hybrid DFT (HSE06) predicts that CaAuIn (Pnma) (r2SCAN structure, axes b < a < c) has a Sharvin conductance per unit area through the (111) plane of 0.366 ×10¹⁵ S/m².

DFT (r2SCAN) gives interstitial O (O(i)) in orthorhombic nickel monosilicide (Pnma) (in the most stable geometry along its diffusion pathway) (remark: a rival form or path lies close; not checked against measurements) a relaxation volume ΔV_rel of 12.2 Å3.

ωB97M-V//ωB97X-D3(BJ) gives the gas-phase dissociation GaCl3(py)⁻ → GaCl2(py) + Cl⁻ (py: pyridine) (remark: not checked against measurements) a dissociation energy (T = 0 K) of 2.27 eV.

RPBE ΔSCF on r²SCAN+rVV10 geometries predicts that an N atom (in C9H17N2Zr; bonded to 2 C and Zr, and to Ir of the surface; one of 2 alike) of reacted ZrCp(NMe2)3 (split into C9H17N2Zr (on Ir) and C2H6N (on Ir)) on clean Ir(111) (θ = 0.98 nm⁻²) (remark: its lab check passed, but had no case like this; other products may be lower) has a N 1s BE (vs. E_F, one-point calibration to experiment) of 398.67 eV.

r²SCAN on r²SCAN+rVV10 geometries gives the reaction Si-C + H2 → Si-H + H-C of one molecule with one Si-C bond in hydrogenated a-SiC containing 42 atom % H (Si40C44H60 supercell) (at one 2.1 Å bond picked for a low product, with the attacked Si bonded to 4 C, and the leaving C to 4 Si at angles of 98°, 109° and 128° to the bond) (remark: not checked against measurements; the glass is a bond-switching model) a pre-reactive complex energy relative to the separated reactants (free molecule and empty glass) of 1.01 eV.

r²SCAN+rVV10 gives a shorted thin-film capacitor of wurtzite-structured Al0.67Sc0.33N(0001) with Co-terminated CoAl(001) as top and bottom electrodes (8-cation-layer monodomain film, minority cations ordered in zigzag chains, sharp interfaces, CsCl-structure CoAl electrodes strained to the film lattice) (remark: not checked against measurements) a P_z(film center)/P_z(bulk) of 92 %.

ωB97M-V/SMD//B3LYP-D4 predicts that the transition state in the aqueous cleavage of the Si-O bond of Si(CH3)3-OH (a cluster model of a low-k organosilicate) by HF2⁻ (3 further explicit waters, etchant at 1 mol/L, direct path with no adduct; at this point: Si-F forms, Si-O breaks and H transfer) has a Wiberg bond order (WBO) of the silicon–oxygen bond to the leaving group of 0.54, an intrinsic atomic orbital (IAO) charge on the Si center of 1.55 e, a q_IAO(leaving O) of -0.81 e and a Si-F WBO (bond being formed) of 0.15.

CCSD(T)//ωB97X-D3(BJ) gives dissociative ionization of gaseous ZrH2F2 into ZrHF2 + H⁺ + 2 e⁻ by electron impact (remark: not checked against measurements) a 0 K thermochemical threshold energy of 16.75 eV.

hybrid DFT (HSE06) predicts that V_O near the SiO2/Si0.5Ge0.5(001) interface, Si0.5Ge0.5 strained to Si (interface 2, depth 4.5 Å into a-SiO2, 2 silicon neighbors) (remark: one site in one model) has a net spin magnetic moment in charge state 0 of 0.00 μB and a nearest Si–Si spacing across the vacancy for q = 0 of 2.51 Å.

DFT (r2SCAN) predicts that interstitial Mg (Mg(i)) in zinc monoselenide has a d_NN(Mg–Se) at q = +2 of 2.48 Å.

RPBE gives Zr on Ni's site in NiSi2 (Fm-3m) (remark: not checked against measurements) a relaxation volume ΔV_rel of 22.2 Å3, a slope of the defect formation energy versus biaxial strain in the (001) plane (tensile positive) of -111 meV/% and a slope of defect formation energy vs. axial tensile strain, uniaxial stress in the [100] direction of -33 meV/%.

rev-vdW-DF2//r²SCAN+rVV10 gives the reaction N-AlEt2* + NH3 → N-AlEt(NH2)* + C2H6 (co-reactant's ligand exchange; following N-H* + AlEt3 → N-AlEt2* + C2H6; the grafted Al is bonded to one N and one NH2 of the surface) on AlN(10-10) with NH2 on every surface Al and H on every surface N, one per atom (surface supercell of 0.93 nm²) (remark: not checked against measurements) an E_ads of the unreacted molecule (negative = bound) of -0.38 eV, a reaction energy from separated reactants to separated products of -0.72 eV, an energy of the separated products relative to the separated reactants, at the best site found of -1.24 eV, a reaction energy from separated reactants to adsorbed products, before desorption of -0.97 eV and an E_des of the gaseous product of 0.25 eV.

r²SCAN+rVV10 gives wurtzite AlN doped with 16.7% B on the cation sites ((0001) film, ε_xx = ε_yy = -3%, single SQS cell (Al40B8N48)) a mean in-plane Born effective charge of Al (plane normal to c) of 2.54 e, an average cc component of the Born effective charge tensor of Al of 2.68 e, a mean in-plane Born effective charge of B (plane normal to c) of 2.29 e, an average cc component of the Born effective charge tensor of B of 2.45 e, a mean in-plane Born effective charge of N (plane normal to c) of -2.50 e and an average cc component of the Born effective charge tensor of N of -2.64 e.

PBEsol on rescaled r²SCAN geometries gives a free-standing 0.42 nm thick (101) film of IrSi (Pnma) (6 atomic layers, both faces Ir-terminated and cut 0.21 Å above the next Si layer, 300 K, current along [010]) (remark: not checked against measurements; partly reconstructed from the ideal cut) a conductance per unit width in the ballistic limit (Fermi energy shifted by -0.2 eV) of 3.46 G₀/nm, a conductance per unit width in the ballistic limit (Fermi energy shifted by -0.1 eV) of 3.50 G₀/nm, a conductance per unit width in the ballistic limit (Fermi energy shifted by +0.1 eV) of 2.90 G₀/nm and a conductance per unit width in the ballistic limit (Fermi energy shifted by +0.2 eV) of 3.19 G₀/nm.

r²SCAN on r²SCAN+rVV10 geometries gives a surface N atom (bonded to 2 H and Si, and to Hf of the adsorbate; donating 2 H bonds to N; 0.8 Å below the adsorbate-free surface's top heavy atom) beside intact adsorbed Hf(NMe2)4 on amorphous Si3N4 surface with 4.3 NH2 and 4.3 NH groups per nm² (θ = 0.86 nm⁻²) (remark: one small patch, and a learned potential made the glass; the surface is metastable, as it has a lower form; a bond of the surface opens) a N Bader charge (ground state) of -1.74 e and a net Bader charge of the core-ionized nitrogen atom, core-hole charge included of -1.50 e.

DFT (r2SCAN) gives a Ga atom (bonded to 4 O; 3.16 Å from the defect) at an O vacancy holding one H (charge -1; as H on metal; the missing O was bonded to 2 Ga and 2 Zn; nearest metals Ga at 1.5 Å, Ga at 1.6 Å, Zn at 1.9 Å, Zn at 2.4 Å and Zn at 2.9 Å) in amorphous GaZnO_x (Ga/Zn = 1/1) (remark: not checked against measurements; a learned potential made the glass; metals trap two of the electrons, and in HSE06 such forms are almost never as stable as charge +1; without the cell's charged background, about 0.2 eV higher per unit of positive charge; with the core hole its sign may differ) an initial-state chemical shift of the Ga 1s binding energy from its mean in the defect-free film of -0.15 eV and a change in the atom's initial-state Ga 1s binding energy on introducing the defect of -0.05 eV.